NaLaHf2O6 (space group Amm2)
functional: r²SCAN
computed direct band gap: 4.497 eV

wurtzite LiCl
functional: WC
computed direct band gap: 5.769 eV
lab value: LiCl (NaCl structure, Fm-3m): band gap 9.4 eV

anatase HfO2 (space group I41/amd)
functional: GW (G₀W₀@PBEsol)
computed direct band gap: 6.742 eV
lab value: HfO2 (phase not stated): smallest direct gap 5.9 eV

ordered In0.5Al0.5N (space group P3m1), +2% biaxial (0001) strain at constant perpendicular cell length
functional: GW (G₀W₀@PBE)
computed direct band gap: 1.610 eV
lab value: In0.5Al0.5N (alloy, wurtzite, P63mc): optical gap 2.56 eV (film, sputtered on sapphire, degenerate n-type 10^20-10^21 cm-3, Burstein-Moss shifted)